Formula  Case  Functional  Remark  d(Co–N) [angstrom]  Minimum Co–C bond length [angstrom]  Maximum bond distance r_max(Co–C) [angstrom]  Co(adsorbate)-O(surface) bond distance [angstrom]  Height relative to the topmost heavy atom of the surface before adsorption [angstrom]
hydroxylated monoclinic HfO₂(1̄11) surface (2.3 terminal OH/nm², 2.3 bridging OH/nm²)  Co atom (in C2CoNO3; bonded to N and 2 C, and to O of the surface) of the adsorbed product of the step Co(CO)3(NO) → Co(CO)2(NO)* + CO, surface concentration Γ = 0.76 nm⁻²  r²SCAN+rVV10  the product may have lower forms  1.64  1.77  1.78  1.99  0.8